Calculated properties

Within HSE06 on r²SCAN geometries, an H atom (of a hydroxyl; nearest O at 0.975 and 1.80 Å; its O has Zn at 2.10 Å (which has 5 O), In at 2.12 Å (6 O), In at 2.25 Å (6 O)) at interstitial H (charge -1; as a hydroxyl; nearest metals Zn at 2.1 Å, Ga at 2.4 Å, In at 2.5 Å, Zn at 2.6 Å and Zn at 2.7 Å) in non-crystalline InGaZnO₄ (remark: such values missed their lab check, which had only other elements; a learned potential made the glass; metals trap two of the electrons, and in HSE06 such forms are almost never as stable as charge +1; includes a lasting rearrangement of the glass) is found to have a quadrupole coupling C_Q of ²H of 0.249 MHz and a field-gradient asymmetry η of 0.11.